Calculated properties

compound  space group  functional  result
YScPt2Ga2  P-3m1  r²SCAN  plasma energy ħω_p 5.1 eV; Fermi-surface rms of the electron group velocity 0.63 ×10⁶ m/s; N(EF) for both spins 0.45 per eV per atom; EPC constant λ 0.59; λtr 0.66; λtr-weighted median phonon energy 8.2 meV
L12 MgPt₃  -  PBEsol + spin-orbit coupling  plasma energy ħω_p 5.5 eV; Fermi-surface rms of the electron group velocity 0.40 ×10⁶ m/s; electron–phonon coupling-weighted log-average phonon energy ħω_log 13 meV; root-mean-square phonon energy ħω_2 weighted by electron–phonon coupling 15 meV; λ⟨ω²⟩ 110 meV²; phonon energy at which the cumulative electron-phonon coupling λ(ω) reaches half its total 14 meV
Y3MgRh4  R-3m  r²SCAN  a-axis plasma energy 4.9 eV; c-axis plasma frequency 5.1 eV
SrCo₂Al₉  P6/mmm  r²SCAN  plasma energy ħω_p 3.3 eV; Fermi-surface rms of the electron group velocity 0.75 ×10⁶ m/s; electron–phonon coupling-weighted log-average phonon energy ħω_log 23 meV; root-mean-square phonon energy ħω_2 weighted by electron–phonon coupling 29 meV; λ⟨ω²⟩ 110 meV²; phonon energy at which the cumulative electron-phonon coupling λ(ω) reaches half its total 29 meV
Ta₅As₄  I4/m  r²SCAN  plasma energy ħω_p 2.6 eV; Fermi-surface rms of the electron group velocity 0.40 ×10⁶ m/s; electron–phonon coupling-weighted log-average phonon energy ħω_log 16 meV; root-mean-square phonon energy ħω_2 weighted by electron–phonon coupling 19 meV; λ⟨ω²⟩ 110 meV²; phonon energy at which the cumulative electron-phonon coupling λ(ω) reaches half its total 16 meV
La₂Cu₂GeSi  P6̄m2  r²SCAN  plasma energy ħω_p 2.1 eV; Fermi-surface rms of the electron group velocity 0.39 ×10⁶ m/s; N(EF) for both spins 0.24 per eV per atom; EPC constant λ 0.21; λtr 0.22; λtr-weighted median phonon energy 13 meV
Ag₃Sn  I4/mmm  r²SCAN  a-axis plasma energy 7.3 eV; c-axis plasma frequency 6.7 eV
CrB-type TaB  -  PBEsol + spin-orbit coupling  plasma energy ħω_p 4.5 eV; Fermi-surface rms of the electron group velocity 0.66 ×10⁶ m/s; electron–phonon coupling-weighted log-average phonon energy ħω_log 30 meV; root-mean-square phonon energy ħω_2 weighted by electron–phonon coupling 43 meV; λ⟨ω²⟩ 410 meV²; phonon energy at which the cumulative electron-phonon coupling λ(ω) reaches half its total 23 meV
SrNi₃Ge₂  P6₃/mmc  r²SCAN  plasma energy ħω_p 4.9 eV; Fermi-surface rms of the electron group velocity 0.59 ×10⁶ m/s; electron–phonon coupling-weighted log-average phonon energy ħω_log 13 meV; root-mean-square phonon energy ħω_2 weighted by electron–phonon coupling 17 meV; λ⟨ω²⟩ 71 meV²; phonon energy at which the cumulative electron-phonon coupling λ(ω) reaches half its total 13 meV
Sc₃Ru₂Zn  P4/mmm  r²SCAN  a-axis plasma energy 5.7 eV; c-axis plasma frequency 5.9 eV
YPt₅Al₂  I4/mmm  r²SCAN  a-axis plasma energy 4.0 eV; c-axis plasma frequency 4.2 eV
Zr₄BN₃  Pm3̄m  r²SCAN  plasma energy ħω_p 5.4 eV; Fermi-surface rms of the electron group velocity 0.69 ×10⁶ m/s; N(EF) for both spins 0.29 per eV per atom; EPC constant λ 0.61; λtr 0.74; λtr-weighted median phonon energy 28 meV
Sr₂Pd₄ZnSi₃  P4̄m2  r²SCAN  a-axis plasma energy 5.1 eV; c-axis plasma frequency 3.6 eV
NiP  Cmc2₁  r²SCAN  a-axis plasma energy 2.0 eV; Drude plasma frequency along b 2.1 eV; c-axis plasma frequency 3.7 eV
MnPd4PtP  P4/mmm  GGA-PBEsol  ωp for majority-spin electrons 3.8 eV; density of states at the Fermi energy in the majority spin channel 0.23 per eV per atom; λ (majority spin) 0.18; spin-resolved λtr for the majority channel 0.19; minority-spin plasma energy 2.3 eV; density of states at the Fermi energy in the minority spin channel 0.063 per eV per atom
YPtIn  P6̄2m  r²SCAN  a-axis plasma energy 3.2 eV; c-axis plasma frequency 5.2 eV
YNi₄As₂  P4₂/mnm  r²SCAN  a-axis plasma energy 2.4 eV; c-axis plasma frequency 3.6 eV
GdPd₂Si₂  I4/mmm  GGA-PBEsol  plasma energy of the carriers of each spin 3.3 eV; density of states at the Fermi level per spin 0.25 per eV per atom; electron–phonon coupling constant λ for each spin channel 0.38; spin-resolved λtr (either spin channel) 0.40
Ba₂PtCu  R3m  PBEsol + spin-orbit coupling  plasma energy ħω_p 3.1 eV; Fermi-surface rms of the electron group velocity 0.35 ×10⁶ m/s; electron–phonon coupling-weighted log-average phonon energy ħω_log 7.7 meV; root-mean-square phonon energy ħω_2 weighted by electron–phonon coupling 9.9 meV; λ⟨ω²⟩ 34 meV²; phonon energy at which the cumulative electron-phonon coupling λ(ω) reaches half its total 7.8 meV
SrAuIn₂Ge  I4mm  PBEsol + spin-orbit coupling  plasma energy ħω_p 4.4 eV; Fermi-surface rms of the electron group velocity 0.86 ×10⁶ m/s; electron–phonon coupling-weighted log-average phonon energy ħω_log 9.1 meV; root-mean-square phonon energy ħω_2 weighted by electron–phonon coupling 12 meV; λ⟨ω²⟩ 45 meV²; phonon energy at which the cumulative electron-phonon coupling λ(ω) reaches half its total 9.5 meV
Er₅Si₃  P6₃/mcm  r²SCAN  plasma energy ħω_p 1.9 eV; Fermi-surface rms of the electron group velocity 0.27 ×10⁶ m/s; N(EF) for both spins 0.47 per eV per atom; EPC constant λ 0.30; λtr 0.37; λtr-weighted median phonon energy 10 meV
fluorite-type ScH₂  Fm3̄m  r²SCAN  plasma energy ħω_p 4.8 eV; Fermi-surface rms of the electron group velocity 0.60 ×10⁶ m/s; N(EF) for both spins 0.22 per eV per atom; EPC constant λ 0.31; λtr 0.40; λtr-weighted median phonon energy 30 meV
LaFe₄Al₈  I4/mmm  GGA-PBEsol  plasma energy of the carriers of each spin 1.8 eV; density of states at the Fermi level per spin 0.34 per eV per atom; electron–phonon coupling constant λ for each spin channel 0.33; spin-resolved λtr (either spin channel) 0.32
Cu₂AlS₃  Imm2  r²SCAN  plasma energy ħω_p 2.5 eV; Fermi-surface rms of the electron group velocity 0.28 ×10⁶ m/s; electron–phonon coupling-weighted log-average phonon energy ħω_log 16 meV; root-mean-square phonon energy ħω_2 weighted by electron–phonon coupling 26 meV; λ⟨ω²⟩ 170 meV²; phonon energy at which the cumulative electron-phonon coupling λ(ω) reaches half its total 14 meV
Y2VIr3  R-3m  PBEsol + spin-orbit coupling  plasma energy ħω_p 4.1 eV; Fermi-surface rms of the electron group velocity 0.41 ×10⁶ m/s; N(EF) for both spins 0.66 per eV per atom; EPC constant λ 0.36; λtr 0.35; λtr-weighted median phonon energy 18 meV
Sc₃AsS₂  Immm  r²SCAN  a-axis plasma energy 5.3 eV; Drude plasma frequency along b 5.5 eV; c-axis plasma frequency 5.1 eV
Heusler Ni₂ZrSn  -  PBEsol + spin-orbit coupling  plasma energy ħω_p 3.9 eV; Fermi-surface rms of the electron group velocity 0.42 ×10⁶ m/s; N(EF) for both spins 0.51 per eV per atom; EPC constant λ 0.73; λtr 0.78; λtr-weighted median phonon energy 7.6 meV
TaW7  P4/mmm  r²SCAN  a-axis plasma energy 6.3 eV; c-axis plasma frequency 6.2 eV
HfVSi  P4/nmm  PBEsol + spin-orbit coupling  plasma energy ħω_p 3.6 eV; Fermi-surface rms of the electron group velocity 0.43 ×10⁶ m/s; electron–phonon coupling-weighted log-average phonon energy ħω_log 23 meV; root-mean-square phonon energy ħω_2 weighted by electron–phonon coupling 30 meV; λ⟨ω²⟩ 190 meV²; phonon energy at which the cumulative electron-phonon coupling λ(ω) reaches half its total 27 meV
BaPt5  P6/mmm  PBEsol + spin-orbit coupling  plasma energy ħω_p 3.7 eV; Fermi-surface rms of the electron group velocity 0.46 ×10⁶ m/s; N(EF) for both spins 0.47 per eV per atom; EPC constant λ 0.27; λtr 0.30; λtr-weighted median phonon energy 10 meV
Hf5Ge3  P63/mcm  PBEsol + spin-orbit coupling  plasma energy ħω_p 2.9 eV; Fermi-surface rms of the electron group velocity 0.40 ×10⁶ m/s; N(EF) for both spins 0.37 per eV per atom; EPC constant λ 0.25; λtr 0.27; λtr-weighted median phonon energy 13 meV
LaPtAgAl₂  P4/nmm  PBEsol + spin-orbit coupling  plasma energy ħω_p 4.0 eV; Fermi-surface rms of the electron group velocity 0.45 ×10⁶ m/s; N(EF) for both spins 0.61 per eV per atom; EPC constant λ 0.51; λtr 0.53; λtr-weighted median phonon energy 10 meV